First-principles data

Crystal & System & Theory & Remark & Zn 2p3/2 CLS relative to the substrate component [eV] \\
\hline
bare, unpassivated amorphous InGaZnO$_{4}$ & surface Zn atom (bonded to 3 O, and to F of the adsorbate; 1.5 Å below the adsorbate-free surface's top heavy atom) beside intact adsorbed MoF6, at a coverage of 0.86/nm² & PBEsol ΔSCF on r2SCAN+rVV10 geometries & its lab check passed, but had no case like this; one small patch, and a learned potential made the glass; partly dissociated, with a bond stretched by over 18%; a bond of the surface opens & 0.39 \\